intermetallic ScPd7Ga2(100) surface [I4/mmm], 6.0 Å film
functional: r2SCAN
electronic density of states near the Fermi level (within about 0.2 eV): 0.376 states/eV per atom

iron aluminum silicide (Fe4Al3Si) [P4/mmm], (110) face, 4.0 Å film
functional: PET-OMat-S (machine-learned potential)
surface energy per unit area: 1.75 J/m²

Cu3AsS4 [I-42m], N_S, 1 in 16
functional: r2SCAN
electronic density of states near the Fermi level (within about 0.4 eV): 0.331 states/eV per atom

yttrium scandium indium nitride (Y3Sc3In2N8) [P2/m], C_N (next to 1 In, 2 Sc and 3 Y), 1 in 16
functional: PET-OMat-S (machine-learned potential)
substitution energy: 3.41 eV

intermetallic NbIr(001) surface [Pmma], 14.5 Å film
functional: HSE06
vacuum work function: 4.42 eV

WMoS3Se [P2/m], nanosheet, 2 layers
functional: HSE06+D3
calculated band gap E_g: 1.93 eV

Zr2TiAl3 [P63/mmc], neutral Ti vacancy, 36-atom cell
functional: PBEsol
remark: doubtful: the average over energy may be far from the value at the Fermi level itself, and can even change the other way
electronic density of states near the Fermi level (within about 0.4 eV): 0.871 states/eV per atom

titanium vanadium molybdenum oxide (TiV2MoO6) [R3]
functional: r2SCAN+rVV10
remark: doubtful
highest spin moment of any atom: 1.995 μ_B